Computed values

LiZrCoSi in F-43m; HSE06; lowest optical phonon at the zone centre (negative if imaginary): 228.5 cm⁻¹
YRu in R-3m; PET-OMAD-S (machine-learned potential); lowest optical phonon at the zone centre (negative if imaginary): 124.6 cm⁻¹
nickeline (nickel monoarsenide), +3% biaxial strain in the (10-10) plane, other dimensions held; PBEsol; lowest optical phonon at the zone centre (negative if imaginary): 93.60 cm⁻¹
Ta5Mn4Ir in P4/mmm; PBEsol; lowest optical phonon at the zone centre (negative if imaginary): 40.49 cm⁻¹
LiTaSe3 in R3c; PBEsol; lowest optical phonon at the zone centre (negative if imaginary): 44.27 cm⁻¹
Ba4AsS3 in Pm-3m; PBEsol; lowest optical phonon at the zone centre (negative if imaginary): 49.54 cm⁻¹
LaRuPb in P4/nmm; PET-MAD-S 1.6 (machine-learned potential); lowest optical phonon at the zone centre (negative if imaginary): 54.98 cm⁻¹
La2Cu4GeSb3 in P-4m2; SevenNet-0 (machine-learned potential); lowest optical phonon at the zone centre (negative if imaginary): -30.38 cm⁻¹
Ag4Au5Zn in P2/m; PBEsol; lowest optical phonon at the zone centre (negative if imaginary): 41.83 cm⁻¹
Pd2AuSn in P4/mmm; r2SCAN; lowest optical phonon at the zone centre (negative if imaginary): 81.28 cm⁻¹
CdAl2B6 in P6/mmm; PBEsol; lowest optical phonon at the zone centre (negative if imaginary): 169.6 cm⁻¹
CsRb2Au3Sb2 in R-3m; WC; lowest optical phonon at the zone centre (negative if imaginary): 28.52 cm⁻¹
NiPd2Co in I4/mmm; LDA; lowest optical phonon at the zone centre (negative if imaginary): 147.1 cm⁻¹
SrNiPt3S5O3 in Cm; PET-OMat-S (machine-learned potential); lowest optical phonon at the zone centre (negative if imaginary): 68.70 cm⁻¹
Zn6Si2NF in Fm-3m; PET-MAD-S 1.6 (machine-learned potential); lowest optical phonon at the zone centre (negative if imaginary): -184.1 cm⁻¹
V6Zn2N in P4/mmm; SevenNet-0 (machine-learned potential); lowest optical phonon at the zone centre (negative if imaginary): -96.71 cm⁻¹